Calculated properties

Q: What does LAK on r2SCAN geometries give for a Zn atom (bonded to 3 O; to 4 O without the defect; 3.33 Å from the defect) at an O vacancy holding one H (charge +1; as H on metal; the missing O was bonded to 4 Zn; nearest metals Zn at 2.1 Å, Zn at 2.3 Å, Zn at 2.4 Å, Zn at 2.6 Å and Zn at 3.3 Å) in amorphous In-Ga-Zn-O (In:Ga:Zn = 1:1:4) (remark: such values missed their lab check; a learned potential made the glass; includes a lasting rearrangement of the glass)?
A: The ⁶⁷Zn quadrupole coupling constant (C_Q) is 51.2 MHz.

Task: estimate the hybrid DFT (HSE06) result for Si_db + H (site back-bonded to three Si) near the interface of a HfO$_2$ film on a Si(001) substrate (0.6 Å inside the Si from interface 1, where its top (001) surface meets HfO$_2$) (remark: one site in one model; shallow levels aren't counted; a lower structure may be missing).
Answer: charge state of lowest formation energy over the whole Si band gap 0.00 e

Q: What does DFT (r2SCAN) give for an In atom (bonded to 5 O; 3.62 Å from the defect) at interstitial H (charge +1; as a hydroxyl; nearest metals Zn at 2.4 Å, Zn at 2.4 Å, Zn at 2.4 Å, Ga at 2.4 Å and In at 2.7 Å) in amorphous InGaZnO4 of low density (5.53 g/cm³) (remark: not checked against measurements; a learned potential made the glass; without the cell's charged background, about 0.2 eV higher per unit of positive charge; with the core hole its sign may differ)?
A: The In 1s binding energy shift in the initial-state approximation, relative to the In mean in the pristine film is 0.32 eV and the initial-state In 1s core-level binding energy shift relative to the same atom in the defect-free structure is 0.12 eV.

Q: What does rev-vdW-DF2 give for CH$_3$CCHCCH(ads) → CH$_2$CCHCCH(ads) + H(ads) on CoSi(100) with mixed Co/Si termination (remark: this method missed its lab check)?
A: The barrier height from the adsorbed reactant to the transition state is 0.90 eV.

Q: What does RPBE + Boltzmann transport give for L10 PdZn [P4/mmm] (remark: the same calculation in r2SCAN missed its lab check)?
A: The electrical resistivity due to phonon scattering at 295 K, current along a is 5.50 μΩ·cm, the phonon-limited electrical resistivity along c at 295 K is 2.79 μΩ·cm and the direction-averaged phonon-limited resistivity at 295 K is 4.15 μΩ·cm.

Task: estimate the r2SCAN+rVV10 result for the reaction Si-O + NH3 → Si-NH2 + H-O of one molecule with one Si-O bond in amorphous phase of Al$_2$SiO$_5$ (in the pre-reaction complex at a representative 1.61 Å Si–O bond, attacked Si coordinated by 4 O, leaving O by 1 Si and 1 Al at 150° to the bond) (remark: a learned potential made the glass; other bonds change too).
Answer: internuclear distance r between the attacked silicon and the leaving oxygen 1.63 angstrom, Si(attacked)–N(molecule) distance 2.80 angstrom, separation between the incoming molecule's N and the transferred H 1.01 angstrom and O(leaving)–H(transferred) distance 2.00 angstrom

Task: estimate the PBE0-D3(BJ) on r2SCAN+rVV10 geometries result for the reaction Si-O + HCl → Si-Cl + H-O of one molecule with one Si-O bond in amorphous Si$_{36}$O$_{75}$H$_6$ cell representing SiO$_2$ with one OH per six silicon atoms (at a typical Si–O–Si linkage of 132°, breaking bond 1.64 Å, target Si bonded to 4 O, leaving O to 2 Si) (remark: the same calculation in r2SCAN+rVV10 missed its lab check on reaction energies; the glass is a bond-switching model; includes a lasting rearrangement of the glass).
Answer: Δ$_r$E relative to the infinitely separated molecule and glass, negative if exoergic 0.59 eV

Q: What does DFT-PBEsol give for substitutional Nb (NbCo) in hcp cobalt metal [#194]?
A: The m$_{loc}$ (solute) is -0.4 μB and the defect-induced change in total magnetic moment is -5.4 μB.

Q: What does DFT-PBEsol give for Zr substituting for Al at the Σ5 (310)[001] symmetric tilt grain boundary in NiAl with the CsCl structure (area per solute atom of 0.78 nm²) (remark: not checked against measurements)?
A: The Rice-Wang change in work of separation per solute atom, solute at its most stable site on either fracture surface (negative if embrittling) is 0.04 eV.

Q: What does rev-vdW-DF2//r2SCAN+rVV10 give for the reaction SiH3* → SiH2* + H* (further dissociation; following SiH4 → SiH3* + H*; the grafted Si is bonded to three Ir of the surface) on bare Ir(111) (1.02 nm² cell) (remark: not checked against measurements; a ligand had already left the adsorbed group, unlike in the equation; the starting fragment isn't quite the equation's)?
A: The energy of reaction is -0.61 eV and the reaction energy for forming the product at the most favourable site found is -0.66 eV.

Task: estimate the HSE06 on r2SCAN+rVV10 geometries result for polar orthorhombic (Pca21) ZrO2 with Ce on 6.25% of the cation sites (clamped to the polar phase's (111) plane at -1% biaxial strain, in its own lowest orientation, one quasi-random Zr30Ce2O64 cell) (remark: not checked against measurements).
Answer: ΔE$_{HOMO}$ relative to the polar Pca2_1 film, aligned at the anions 0.00 eV and CBO with respect to the polar Pca21 film, aligned at the anions 0.00 eV

Q: What does a collision-limit estimate on r2SCAN-D4//PBE0-D3(BJ) give for the gas-phase reaction Zr(OtBu)4 → Zr(OtBu)3 + OtBu (remark: not checked against measurements)?
A: The maximum possible log10 k∞ at 200 °C, k∞ in s⁻¹ is -31.0, the maximum possible log10 k∞ at 300 °C, k∞ in s⁻¹ is -22.1 and the maximum possible log10 k∞ at 400 °C, k∞ in s⁻¹ is -15.9.

Task: estimate the B2GP-PLYP-D3(BJ)//ωB97X-D3(BJ) result for the gas-phase dissociative electron attachment e⁻ + nPrOH → nPr⁻ + OH (parent molecule: 1-propanol) (remark: not checked against measurements).
Answer: thermodynamic threshold energy at 0 K 4.02 eV

Q: What does ωB97M-V//ωB97X-D3(BJ) give for gaseous Os(OH)3 (name: trihydroxoosmium) (remark: not checked against measurements)?
A: The VIE is 8.19 eV, the adiabatic ionization energy is 7.89 eV and the vertical electron affinity EA_v is 0.93 eV.

Task: estimate the ωB97M-V//ωB97X-D3(BJ) result for the gas-phase dissociative ionization e⁻ + Co(allyl)(CO)3 → Co(allyl)(CO)2⁺ + CO + 2 e⁻ (remark: not checked against measurements; far from the other functionals; the double hybrid and the other functionals disagree).
Answer: thermodynamic threshold energy at 0 K 7.44 eV

Q: What does r2SCAN+rVV10 give for GaEt3 adsorbed on bare monoclinic ZrO2(-111) (coverage 0.75 per nm², intact) (remark: not checked against measurements)?
A: The adsorption energy, defined as E(adsorbate/surface) − E(surface) − E(free adsorbate) is -1.83 eV.